Computed values

formula & space group & case & method & remark & phonon thermal conductivity at 200 K [W/(m K)] & phonon thermal conductivity at 400 K [W/(m K)] & phonon thermal conductivity at 600 K [W/(m K)] \\
\hline
carbon & Fd-3m & substitutional cobalt dopant, q = +1, defect density 1×10²⁰ cm⁻³, without phonon-carrier scattering & HSE06 (partly with r²SCAN force constants) + T-matrix and Boltzmann transport & the same calculation in r2SCAN missed its lab check on dopants that give free carriers; from a small supercell, whose images affect the defect strongly & 1140 & 592 & 500 \\
gallium monoarsenide & - & iron interstitial defect, defect conc. 1E20/cm³, zero charge, 2 unpaired e⁻ & HSE06 (partly with r²SCAN force constants) + T-matrix and Boltzmann transport & the same calculation in r2SCAN missed its lab check; leaves out scattering by the defect's spin or reorientation & 44.4 & 24.3 & 16.7 \\
alpha-Al2O3 & R-3c & interstitial Li, charge +1, no free-carrier scattering, 1e20 defects/cm³, averaged over directions & r²SCAN + T-matrix and Boltzmann transport & this method missed its lab check on dopants that give free carriers; the defect's scattering is probably a little low & 68.2 & 25.4 & 16.4 \\
zinc-blende InAs & F-43m & vacancy on In's site, charge -3, no free-carrier scattering, 1e20 defects/cm³ & r²SCAN + T-matrix and Boltzmann transport & this method missed its lab check on dopants that give free carriers; the defect's scattering is probably a little low; the host's gap nearly or wholly closes in this functional; a lower structure may have been missed; this charge state may not be the stable one & 11.7 & 7.24 & 5.32 \\
3C-carborundum & - & nickel atom occupying a carbon lattice site, defect charge +2, off-center Ni resembling an interstitial next to a vacancy, scattering by free carriers excluded, 1e20 defects per cm³ & HSE06 (partly with r²SCAN force constants) + T-matrix and Boltzmann transport & the same calculation in r2SCAN missed its lab check on dopants that give free carriers; the defect's scattering is probably a little low; may not be converged in the phonon mesh; from a small supercell, whose images affect the defect strongly & 238 & 146 & 109 \\
corundum-type gallium sesquioxide & - & phosphorus atom occupying a gallium lattice site, direction-averaged, q = +2, n_def = 1e20 cm⁻³, carrier-phonon scattering not included & HSE06 (partly with r²SCAN force constants) + T-matrix and Boltzmann transport & the same calculation in r2SCAN missed its lab check on dopants that give free carriers; the defect's scattering is probably a little low & 21.6 & 9.91 & 6.64 \\
B3 aluminum monophosphide & - & tin atom occupying a phosphorus lattice site, q = -1, defect density 1×10²⁰ cm⁻³, without phonon-carrier scattering & HSE06 (partly with r²SCAN force constants) + T-matrix and Boltzmann transport & the same calculation in r2SCAN missed its lab check on dopants that give free carriers; the defect's scattering is probably a little low & 58.2 & 34.2 & 24.7 \\
c-boron monoarsenide & - & beryllium atom occupying a boron lattice site, q = -1, defect density 1×10²⁰ cm⁻³, without phonon-carrier scattering & PBEsol (partly with r²SCAN force constants) + T-matrix and Boltzmann transport & the same calculation in r2SCAN missed its lab check on dopants that give free carriers & 379 & 238 & 176 \\